According to DFT-PBEsol, a neutral Ge vacancy (site 3 of 3) in Ge3Si5 [P3m1] (32-atom cell) has a calculated gap between the highest occupied and lowest unoccupied levels of 0.000 eV.

At the PBE+D3 level, β-CaGe2 shows a calculated gap between the highest occupied and lowest unoccupied levels of 0.000 eV.